Computed values

r²SCAN run on LaSc3Al8 (R3m) finished: spectral extent of optical hyperbolicity = 0.00 eV, average interband ε₂ between 800 and 2500 nm = 38
r²SCAN run on RhPt7 (Fm-3m) finished: Im ε_inter at ħω = 3 eV = 11, Im ε_inter at ħω = 5 eV = 4.3
r²SCAN run on La8Mg2Al (C2/m) finished: bulk modulus = 32 GPa
r²SCAN run on LuAgSe2 (P-3m1) finished: EFG tensor eigenvalue V_zz for Se = 1.30 ×10²¹ V/m², Se quadrupolar asymmetry parameter η_Q = 0.00
r2SCAN+rVV10 run on La3FeSb (Pm-3m) finished: occupation n_5s per Sb atom = 1.6, centroid of the occupied Sb 5s PDOS (E_F = 0) = -9.40 eV, occupation n_5p per Sb atom = 3.8, centroid of the occupied Sb 5p PDOS (E_F = 0) = -2.69 eV
r²SCAN run on PrRh3B (Pm-3m) finished: CIE L* = 78, CIELAB red-green coordinate a* = 0.00, yellowness (b*) = -3, CIELAB chroma = 3
r²SCAN run on Ta9NbO25 (I-4) finished: modulus of elasticity in shear = 75.5 GPa, tensile modulus = 199 GPa, Poisson's ratio ν = 0.32, crystallographic density D_x = 7.35 g cm⁻³, bulk modulus = 181 GPa, elastic anisotropy (universal index) = 1.3
r²SCAN run on La2PtAu3 (Pmm2) finished: CIE L* = 68, CIELAB red-green coordinate a* = 9, yellowness (b*) = -5, CIELAB chroma = 11
r2SCAN+rVV10 run on Cu3MoTe4 (P-43m) finished: density of states at the Fermi level with spin-orbit coupling = 0.38 per eV per atom
r²SCAN run on ScPt2Si3 (C2/m) finished: Im ε_inter at ħω = 0.5 eV = 34, Im ε_inter at ħω = 0.75 eV = 25, Im ε_inter at ħω = 1 eV = 18, Im ε_inter at ħω = 1.25 eV = 22, Im ε_inter at ħω = 1.5 eV = 26, Im ε_inter at ħω = 2 eV = 19
r²SCAN run on Rb3Li2GaMo4O16 (I-42d) finished: effective mass of electrons = 2.90 m_e
HSE run on K2PtIn2O6 (C2/m) finished: calculated band gap = 3.8 eV
r2SCAN+rVV10 run on NpTe2I2 (C2/m) finished: shortest Te–Te distance = 2.68 Å, first-neighbor distance r(Np–I) = 3.09 Å
r2SCAN+rVV10 run on RbHC4O4Cl6 (C2/c) finished: elastic modulus c44 = 8.5 GPa, elastic modulus c55 = 9.5 GPa, elastic modulus c66 = 8.4 GPa, elastic modulus c15 = 3.1 GPa, elastic modulus c25 = -3.2 GPa, elastic modulus c35 = 2.3 GPa
r²SCAN run on BaNi5InP2 (P4/mmm) finished: occupation n_5p per In atom = 2.6, centroid of the occupied In 5p PDOS (E_F = 0) = -3.75 eV, occupation n_3p per P atom = 4.1, centroid of the occupied P 3p PDOS (E_F = 0) = -4.15 eV
r²SCAN run on AgRuF7 (P2_1/c) finished: average atomic basin volume of silver from Bader analysis = 15.6 Å^3, average atomic basin volume of ruthenium from Bader analysis = 9.4 Å^3, average atomic basin volume of fluorine from Bader analysis = 14.5 Å^3
r²SCAN run on MgRh6P4 (P-6m2) finished: orbital-resolved DOS at E_F for Rh 4d (eV⁻¹ per Rh atom) = 0.50, orbital-resolved DOS at E_F for P 3p (eV⁻¹ per P atom) = 0.24
r²SCAN run on MgNiAl2 (Cmcm) finished: elastic modulus c44 = 39.3 GPa, elastic modulus c55 = 79.7 GPa, elastic modulus c66 = 63.4 GPa
r²SCAN run on Mg2Ni3IrSi4 (P-4m2) finished: real permittivity ε′ at 633 nm = -3.9, imaginary permittivity ε″ at 633 nm = 21
r2SCAN shifted to the HSE06 gap run on LaC2AtO6 (C2/c) finished: refractive index n along [010] at λ = 589 nm = 1.80, refractive index for 589 nm light polarised at an angle of 16° to the a-axis = 1.81, refractive index at 589 nm at 49° to the c axis = 2.09
r2SCAN+U shifted to the HSE06 gap run on Li2CoMn(PO4)2 (P2_1/m) finished: long-wavelength refractive index = 1.68, ion-clamped dielectric constant = 2.82, n(589 nm) = 1.70, long-wavelength birefringence = 0.008, 589 nm birefringence = 0.007, V-number = 64
r²SCAN run on Mg3Pd2Ag2 (C2/m) finished: first-neighbor distance r(Mg–Pd) = 2.71 Å, first-neighbor distance r(Mg–Ag) = 2.77 Å
HSE run on PbTiO3 (P2_1/m) finished: bandgap calculated with spin–orbit coupling (SOC) = 3.86 eV, calculated min. direct gap (incl. SOC) = 3.86 eV
r2SCAN+rVV10 run on CuMnGaTe4 (P4122) finished: occupation n_4p per Ga atom = 2.0, occupation n_5s per Te atom = 1.8, centroid of the occupied Te 5s PDOS (E_F = 0) = -11.39 eV, occupation n_5p per Te atom = 4.4, centroid of the occupied Te 5p PDOS (E_F = 0) = -2.91 eV
r²SCAN run on Li2CrHfS4 (P2/m) finished: orbital-resolved DOS at E_F for Cr 3d (eV⁻¹ per Cr atom) = 1.15, orbital-resolved DOS at E_F for Hf 5d (eV⁻¹ per Hf atom) = 0.41, orbital-resolved DOS at E_F for S 3p (eV⁻¹ per S atom) = 0.14
r²SCAN run on Ca2Rh4SnSb3 (P-4m2) finished: heat of formation = -0.7 eV atom⁻¹
r²SCAN run on MgZr2Nb (C2/m) finished: average atomic basin volume of magnesium from Bader analysis = 12.3 Å^3, average atomic basin volume of zirconium from Bader analysis = 26.1 Å^3, average atomic basin volume of niobium from Bader analysis = 22.4 Å^3
r²SCAN run on La2TaIr3Si4 (P-4m2) finished: average interband ε₂ between 800 and 2500 nm = 31
r²SCAN run on SrCaPb2Br8 (P2/m) finished: r2SCAN band gap before spin-orbit correction = 3.54 eV
r²SCAN run on Na2Mn2S3 (C2/c) finished: heat of formation = -1.2 eV atom⁻¹
r²SCAN run on LaYPd4Al2 (P-6m2) finished: modulus of elasticity in shear = 35.6 GPa, tensile modulus = 95.4 GPa, Poisson's ratio ν = 0.34, crystallographic density D_x = 7.44 g cm⁻³, bulk modulus = 98.1 GPa, elastic anisotropy (universal index) = 0.19
r²SCAN run on YRuIrB2 (I-4m2) finished: N(E_F) = 0.18 per eV per atom